CaCdAsCl in #166
functional: PET-OMAD-S+D3(BJ) (machine-learned potential)
remark: without LO-TO splitting
highest optical phonon frequency at Γ: 245 cm⁻¹

TiRh2Al3 in P4/mmm
functional: PET-OMat-S (machine-learned potential)
remark: without LO-TO splitting
highest optical phonon frequency at Γ: 367 cm⁻¹

Zr3S2Se4 in #146, external pressure of 1 GPa
functional: rVV10
remark: without LO-TO splitting
highest optical phonon frequency at Γ: 293 cm⁻¹

Sn5Si3 in P-43m
functional: GFN1-xTB (tight binding)
remark: without LO-TO splitting
highest optical phonon frequency at Γ: 353 cm⁻¹

MgPtPd2 in #123, +1% isotropic strain within the (001) plane
functional: GGA-PBEsol
remark: without LO-TO splitting
highest optical phonon frequency at Γ: 272 cm⁻¹

GaB2P2Sb in P3m1
functional: GGA-PBEsol
remark: without LO-TO splitting
highest optical phonon frequency at Γ: 717 cm⁻¹

LiMgP in #166
functional: PET-OMAD-S+D3(BJ) (machine-learned potential)
remark: without LO-TO splitting
highest optical phonon frequency at Γ: 399 cm⁻¹

Rh2In3 in P-3m1, -2.4% uniaxial strain along [0001], other dimensions held
functional: HISS
remark: without LO-TO splitting
highest optical phonon frequency at Γ: 225 cm⁻¹

Ti2Ge3C5 in #160
functional: r²SCAN
remark: without LO-TO splitting
highest optical phonon frequency at Γ: 764 cm⁻¹

Fe2AlSi in P4/mmm, -2.4% biaxial strain in the (100) plane
functional: r²SCAN
remark: without LO-TO splitting
highest optical phonon frequency at Γ: 431 cm⁻¹

Rb2PdH6 in Fm-3m, -0.8% uniaxial strain along [110]
functional: r²SCAN
remark: without LO-TO splitting
highest optical phonon frequency at Γ: 1968 cm⁻¹

Mg2Zn3S2Te3 in #160
functional: r²SCAN
remark: without LO-TO splitting
highest optical phonon frequency at Γ: 362 cm⁻¹

Li2TlGaTe4 in #82
functional: PET-OMAD-S+D3(BJ) (machine-learned potential)
remark: without LO-TO splitting
highest optical phonon frequency at Γ: 394 cm⁻¹

TiW3 in #225
functional: PET-OMAD-S (machine-learned potential)
remark: without LO-TO splitting
highest optical phonon frequency at Γ: 283 cm⁻¹

Au2AgZn in #225, external pressure of 16 GPa
functional: WC
remark: without LO-TO splitting
highest optical phonon frequency at Γ: 200 cm⁻¹

WMnAl in #107, lattice fixed to that of CrMnAl
functional: HSE
remark: without LO-TO splitting
highest optical phonon frequency at Γ: 459 cm⁻¹